Simulation summary

When a neutral Nb vacancy (V(Nb)) in HfNb₂O₈Ti (C2, #5) (36-atom supercell) is calculated with PBEsol, the mean density of states in a window of roughly ±0.4 eV centred on EF is 0.205 states/eV per atom and the highest spin magnetic moment among all atomic sites is 0.000 μ_B.
We ran PBEsol on CuNZr₃ (Cmcm, #63) and found that its mean density of states in a window of roughly ±0.4 eV centred on EF is 0.662 states/eV per atom.
We ran HSEsol on an Ag-on-Zn substitution (Ag(Zn)) (site 3 of 3) in AlAu₃Y₂Zn₄ (P-4m2, #115) (1/16 substitution) and found that its mean density of states in a window of roughly ±0.4 eV centred on EF is 0.396 states/eV per atom.
When a Sn-on-Si substitution (Sn(Si)) in LaPdSi (P6₃/mmc, #194) (1/8 substitution) is calculated with HSE06, the mean density of states in a window of roughly ±0.4 eV centred on EF is 0.547 states/eV per atom.
When Cu₄La₂P₃ (I-4m2, #119) is calculated with r2SCAN, the mean density of states in a window of roughly ±0.4 eV centred on EF is 0.446 states/eV per atom.
When a Zn-on-Ga substitution (Zn(Ga)) in GaRu₂Y₅ (Fmmm, #69) (1/4 substitution) is calculated with HSE06, the mean density of states in a window of roughly ±0.4 eV centred on EF is 0.578 states/eV per atom.
We ran optB88-vdW on Ni substituting for Rh in RhCoCuAl3 (C2) (1 in 4) and found that its mean density of states in a window of roughly ±0.4 eV centred on EF is 0.449 states/eV per atom.
We ran HSE06 on GeMg₃SiY₂ (P-1, #2) and found that its mean density of states in a window of roughly ±0.4 eV centred on EF is 0.400 states/eV per atom.
When a Sn-on-Mg substitution (Sn(Mg)) in Ag₄BaMg₂ (I4/mmm, #139) (1/8 substitution) is calculated with LDA, the mean density of states in a window of roughly ±0.4 eV centred on EF is 0.383 states/eV per atom.
When a Sb-on-Pt substitution (Sb(Pt)) in Cu3Au-type InPt₃ (1/24 substitution) is calculated with HSE12s, the mean density of states in a window of roughly ±0.4 eV centred on EF is 0.361 states/eV per atom.
When Bi substituting for Cu in Ba2CuO3 (Immm) (1 in 5) is calculated with HISS (remark: doubtful: the average over energy may be far from the value at the Fermi level itself, and can even change the other way), the mean density of states in a window of roughly ±0.4 eV centred on EF is 0.093 states/eV per atom.
We ran r2SCAN on AuGa₄Pt₃Sr₂ (C222, #21) and found that its mean density of states in a window of roughly ±0.4 eV centred on EF is 0.449 states/eV per atom.
We ran LDA on a neutral O vacancy (V(O)) in OY₃ (P6₃22, #182) (24-atom supercell) and found that its mean density of states in a window of roughly ±0.4 eV centred on EF is 1.180 states/eV per atom.
When a S-on-As substitution (S(As)) (next to 3 Sb) in As₂BiSb (R3m, #160) (1/14 substitution) is calculated with SCAN+rVV10, the mean density of states in a window of roughly ±0.4 eV centred on EF is 0.273 states/eV per atom.
When Ca₅Sr₃ (Cmmm, #65) is calculated with r2SCAN, the mean density of states in a window of roughly ±0.4 eV centred on EF is 1.116 states/eV per atom.
We ran optB86b-vdW on a Mo-on-Al substitution (Mo(Al)) in β-nickel monoaluminide (1/16 substitution) and found that its mean density of states in a window of roughly ±0.4 eV centred on EF is 0.543 states/eV per atom.
When Hf2TiPd2Ni2Sb4 (P1) is calculated with HSE06, the mean density of states in a window of roughly ±0.4 eV centred on EF is 0.243 states/eV per atom.
We ran r2SCAN on a Cu-on-Au substitution (Cu(Au)) (site 1 of 2) in Au₃Y (Pmmn, #59) (1/24 substitution) and found that its mean density of states in a window of roughly ±0.4 eV centred on EF is 0.337 states/eV per atom.
When WC-type tungsten mononitride is calculated with optB88-vdW, the mean density of states in a window of roughly ±0.4 eV centred on EF is 0.527 states/eV per atom.
We ran r2SCAN on a neutral Pt vacancy (V(Pt)) in Pd₅Pt₂ (C2/m, #12) (28-atom supercell) and found that its mean density of states in a window of roughly ±0.4 eV centred on EF is 1.586 states/eV per atom.
We ran HISS on a neutral Zn vacancy (V(Zn)) (site 1 of 3) in Ga₃Zn₃Zr₂ (Pmmm, #47) (32-atom supercell) and found that its mean density of states in a window of roughly ±0.4 eV centred on EF is 0.250 states/eV per atom.
When neutral In on the Ti site (In(Ti)) (next to 2 Hf, 4 In and 6 Ti) in Hf₂In₃Ti₄ (C2/m, #12) (27-atom supercell) is calculated with HSE06, the mean density of states in a window of roughly ±0.4 eV centred on EF is 0.491 states/eV per atom.
When a Fe-on-Ni substitution (Fe(Ni)) (8-fold site) in Ni₅Yb (P6/mmm, #191) (1/30 substitution) is calculated with SOGGA (remark: 4f moments left out), the mean density of states in a window of roughly ±0.4 eV centred on EF is 1.398 states/eV per atom, the DOS spin polarization near EF is -37.39 %, the total spin magnetic moment of the cell is 15 μ_B and the highest spin magnetic moment among all atomic sites is 2.684 μ_B.
We ran vdW-DF3-opt2 on an Ag-on-In substitution (Ag(In)) in rock-salt indium phosphide (1/16 substitution) and found that its mean density of states in a window of roughly ±0.4 eV centred on EF is 0.476 states/eV per atom.